{"formula": "Cu3SrBaO5", "sg": "Amm2, #38", "case": "-3% biaxial strain in the (001) plane", "xc": "AM05", "atomic volume [A^3/atom]": 14}
{"formula": "YAg2CsCl6", "sg": "R-3, #148", "xc": "evGW@r2SCAN", "theoretical direct gap Eg,dir [eV]": 6.531}
{"formula": "Ir2CoTa", "sg": "I-4m2, #119", "xc": "PBEsol", "stiffness matrix element C13 [GPa]": 220.9, "stiffness matrix element C33 [GPa]": 516.3, "stiffness matrix element C44 [GPa]": 190.4, "VRH Poisson's ratio": 0.282, "longitudinal sound speed in the polycrystalline material [km/s]": 5.343, "polycrystalline shear wave velocity [km/s]": 2.943}
{"formula": "CaSrF4", "sg": "P4/mmm, #123", "xc": "BEEF-vdW", "alloy formation enthalpy from the Fm-3m parent compounds CaF2 and SrF2 [meV per atom]": 14.20}
{"formula": "AlGaAsSb", "sg": "P3m1, #156", "case": "-3.6% biaxial strain in the (0001) plane", "xc": "mBEEF", "total energy per atom referenced to zero strain [meV per atom]": 37.25, "mean in-plane stress (negative in compression) [GPa]": -6.589}
{"formula": "IrMo7", "sg": "Pm-3, #200", "xc": "LDA", "remark": "doubtful", "DOS near EF (about ±0.2 eV) [states/eV per atom]": 0.723}
{"formula": "OsAgCsO4", "sg": "I-4, #82", "xc": "r2SCAN", "remark": "without LO-TO splitting", "highest optical phonon frequency at Γ [cm^-1]": 870}
{"formula": "GaIn2Hf", "sg": "I-4m2, #119", "xc": "r2SCAN", "atomic volume [A^3/atom]": 20}